Computed values

[ωB97M-V/SMD//B3LYP-D4] aqueous-phase oxidation of GeF3-SnH3 (a model cluster for GeSn) with H2O2 at the Ge-Sn bond, reactants plus 3 explicit H2O, etchant conc. 1 M, multistep oxidative route (remark: this method missed its lab check): electronic energy of the reactant complex relative to the isolated reactants = -27.1 kJ mol⁻¹, electronic energy of the first intermediate relative to the separated reactants (with the bond whole) = -30.3 kJ/mol, electronic energy of the second transition state relative to the separated reactants (Ge-O forms and Sn-O breaks) = -20.3 kJ/mol, electronic energy of the second intermediate (adduct) relative to the isolated reactants = -28.6 kJ mol⁻¹, electronic energy of the third transition state relative to the separated reactants (Sn-O forms, Ge-Sn breaks and Ge-O breaks) = 8.9 kJ/mol, electronic energy of the third intermediate relative to the separated reactants (with the bond broken and nothing in its place) = -37.1 kJ/mol
[B2GP-PLYP-D3(BJ)//ωB97X-D3(BJ)] gas-phase DEA reaction WCl(NH2) + e⁻ → W(NH2) + Cl⁻ (remark: not checked against measurements; a ground state's spin is unsure): thermochemical reaction threshold ΔE(0 K) = 1.11 eV
[rev-vdW-DF2] elementary step Ru(C2H5)Cl(CO)3* + H* → RuCl(CO)3* + C2H6* on Ru(0001) (remark: this method puts whole depositions too far uphill; a ligand is bound by another atom than usual): reaction energy for separately adsorbed reactants and products = -0.39 eV
[LAK on r²SCAN geometries] amorphous In-Zn oxide (In:Zn = 1:1), O atom (bonded to 2 In and 2 Zn; 3.78 Å from the defect) at an O vacancy (charge +2; the missing O was bonded to 1 In and 3 Zn; nearest metals Zn at 2.0 Å, Zn at 2.2 Å, Zn at 2.5 Å, In at 2.6 Å and Zn at 3.4 Å) (remark: such values missed their lab check; a learned potential made the glass): NQCC C_Q for ¹⁷O = -0.79 MHz